W24Mo7Sn (space group Fm-3m), (210) surface by r²SCAN → E_surf 3.63 J/m²
Ni2VAl (space group Fm-3m), (211) slab, ISPIN = 1 by r²SCAN → E_surf 2.38 J/m²
Zr4PtGa (space group I422), (110) surface by r²SCAN → E_surf 1.88 J/m²
Tl2HgSiTe4 (space group I-42m), (310) slab by r2SCAN+rVV10 → E_surf 0.36 J/m²
HgInAsSe (space group R3m), (10-11) slab by r²SCAN → E_surf 0.47 J/m²
Sr8InAl11O24Se2 (space group P-4), (100) slab by r²SCAN → E_surf 1.33 J/m²
tetragonal Mo5Si3 (space group I4/mcm), (110) slab by r²SCAN → E_surf 2.47 J/m²
AlGeO3 (space group P-31m), (11-24) surface by r²SCAN → E_surf 1.60 J/m²
YFeSi2 (space group Cmcm), (061) surface by r²SCAN → E_surf 1.20 J/m²
RbYTe2 (space group P63/mmc), (10-10) surface by r2SCAN+rVV10 → E_surf 0.48 J/m²
CuAlSnSe4 (space group I-4), (103) surface by r²SCAN (remark: may be polar) → E_surf 0.54 J/m²
Cu13Si2 (space group P-1), (031) surface by r²SCAN → E_surf 1.36 J/m²
C15 HfNi2, (311) slab, ISPIN = 1 by r²SCAN → E_surf 2.34 J/m²
Sc4NiGe8 (space group Pmm2), (001) slab, ISPIN = 1 by r²SCAN → E_surf 1.18 J/m²
beta-Nb2C (space group P-31m), (21-31) slab by r²SCAN → E_surf 2.99 J/m²
La27MgIr17 (space group P1), (001) slab by r²SCAN → E_surf 0.75 J/m²
ordered CdTe0.25Se0.75 (space group Pmm2), (001) slab by r2SCAN+rVV10 → E_surf 0.54 J/m²
Ba3Pt2Zn (space group Pnma), (201) slab by r²SCAN → E_surf 0.47 J/m²
Ba3AlSb3 (space group Cmce), (100) slab by r²SCAN → E_surf 0.34 J/m²
Ca3Zr2O7 (space group Cmcm), (311) slab by r2SCAN+rVV10 → E_surf 1.44 J/m²
Zr2V3Ru (space group P63/mmc), (10-12) slab by r²SCAN → E_surf 2.47 J/m²
Bi4Cu4W7O29(SeO3) (space group P1), (100) slab by r²SCAN → E_surf 0.45 J/m²
AgZnB4C16N16 (space group C2/m), (001) slab by r2SCAN+rVV10 → E_surf 0.22 J/m²
MgSc2Se4 spinel, (100) slab by r2SCAN+rVV10 → E_surf 0.66 J/m²